{"compound": "Ni2GeSi", "space_group": "P21/m", "method": "DFT-PBEsol", "ΔE_f [eV/atom]": -0.48}
{"compound": "KO3Br", "space_group": "No. 160", "system": "(11-20) face, 8.9 Å slab", "method": "SevenNet-0+D3(BJ) (machine-learned potential)", "γ_surf [J/m^2]": 0.27}
{"compound": "FeB-type TiSi", "system": "(100) face, 9.7 Å slab", "method": "DFT-PBE", "remark": "doubtful: it includes the strain energy of another functional's geometry", "γ_surf [J/m^2]": 2.37}
{"compound": "Be2ZnCdO4", "space_group": "Pm", "method": "GW (G0W0@PBE)", "computed E_g [eV]": 2.91}
{"compound": "Hf3ZrC4", "space_group": "Pm-3m", "method": "DFT-r2SCAN", "K_0 [GPa]": 242}
{"compound": "Mn2Ta Laves phase", "system": "(10-10) face, 8.2 Å slab", "method": "DFT-r2SCAN", "remark": "doubtful: it includes the strain energy of another functional's geometry", "γ_surf [J/m^2]": 3.44}
{"compound": "HfN", "space_group": "No. 139", "system": "biaxially strained by +0.75% in the (001) plane", "method": "DFT-PBE", "a [angstrom]": 3.240, "unit-cell parameter c [angstrom]": 4.535}
{"compound": "NiRu", "space_group": "No. 166", "system": "(10-10) face, 3.7 Å slab", "method": "DFT-PBEsol", "E_vac − E_F [eV]": 4.83}
{"compound": "ordered Na0.75Li1.25O", "space_group": "No. 215", "method": "DFT-PBEsol", "remark": "doubtful: the cell and its end members may not have kept one structure", "E_mix (ref. Li2O and Na2O, both Fm-3m) [meV/atom]": 127.0}
{"compound": "VGaC2", "space_group": "No. 160", "system": "hafnium incorporated on the vanadium sublattice (Hf_{V}), substituted fraction x = 1/7", "method": "DFT-PBE", "a [angstrom]": 3.337, "unit-cell parameter c [angstrom]": 15.84, "mean distance between the dopant and its 4 nearest neighbours [angstrom]": 2.167, "atomic volume change ΔΩ/Ω_0 [%]": 2.383}
{"compound": "AlGaLa2O6", "space_group": "No. 87", "method": "DFT-PBEsol", "computed E_g [eV]": 3.49}
{"compound": "tetragonal WO3", "space_group": "No. 129", "system": "tantalum incorporated on the tungsten sublattice (Ta_{W}), -1% (001) epitaxial strain, dopant fraction 1/8", "method": "DFT-PBE", "remark": "doubtful: it includes the strain energy of another functional's geometry", "substitution energy [eV]": -0.39}
{"compound": "auricupride (AuCu3)", "experiment": "a = 3.749 Å (AuCu3 I type (L1_2))", "method": "DFT-r2SCAN", "a [angstrom]": 3.737}
{"compound": "HfOS", "space_group": "No. 198", "system": "(001) face, 5.7 Å slab", "method": "DFT-PBEsol", "remark": "doubtful", "minimum distance between any two atoms [angstrom]": 1.913}
{"compound": "ordered WS0.75Se1.25", "space_group": "No. 156", "system": "bromine incorporated on the sulfur sublattice (Br_{S}) (site 2 of 3), substituted fraction x = 1/9", "method": "PBE+D3(BJ)", "a [angstrom]": 3.235, "unit-cell parameter c [angstrom]": 25.18, "mean distance between the dopant and its 3 nearest neighbours [angstrom]": 2.634, "atomic volume change ΔΩ/Ω_0 [%]": 0.661}
{"compound": "TlLiGe", "space_group": "No. 186", "system": "(10-10) face, 15.6 Å slab", "method": "DFT-PBE", "remark": "doubtful: it includes the strain energy of another functional's geometry", "γ_surf [J/m^2]": 0.30}
{"compound": "AlN", "space_group": "P-6m2", "experiment": "AlN (P63mc): bulk modulus 201 GPa", "method": "rev-vdW-DF2", "K_0 [GPa]": 104}
{"compound": "Fe", "space_group": "No. 229", "system": "(111) face, 12.7 Å slab", "method": "DFT (LDA)", "degree of spin polarisation around E_F [%]": 26.67, "maximum spin magnetic moment on a single atom [Bohr magnetons]": 2.371}
{"compound": "NiGe", "space_group": "No. 166", "system": "(11-20) face, 9.8 Å slab", "method": "PW91", "computed E_g [eV]": 0.00}
{"compound": "rutile SnO2", "space_group": "No. 136", "system": "(110) face, 13.5 Å slab", "experiment": "SnO2 (P42/mnm): ionisation energy 8.6 eV", "method": "DFT-PBEsol", "ionisation energy [eV]": 7.55}
{"compound": "NiRuGeSi", "space_group": "No. 4", "system": "(001) face, 9.4 Å slab", "method": "DFT-PBEsol", "E_vac − E_F [eV]": 4.78}
{"compound": "HfIn2SiO7", "space_group": "No. 8", "method": "LAK", "remark": "doubtful: it includes the strain energy of another functional's geometry", "E_mix (ref. In2Hf2O7 and In2Si2O7, both C2/m) [meV/atom]": 6.400}
{"compound": "calcite (CaCO3)", "system": "nitrogen incorporated on the oxygen sublattice (N_{O}), substituted fraction x = 1/24", "method": "DFT-r2SCAN", "net spin magnetic moment per cell [Bohr magnetons]": 1}
{"compound": "YVO4", "space_group": "I41/amd", "system": "neutral Y vacancy, 36-atom cell, from the pure elements", "method": "DFT-r2SCAN", "ΔE_f [eV]": 17.04}